Calculated properties

compound	symmetry	method	remark	static dielectric constant
In₂H₂O₂SeS	Pm, #6	PBEsol	doubtful	10.2
CsRb₂I₃	P3̄m1, #164	N12	-	5.8
K2InBiBr6	R3	PBEsol	-	15.2
Li₃BrCl₂	Imm2, #44	r2SCAN	-	4.5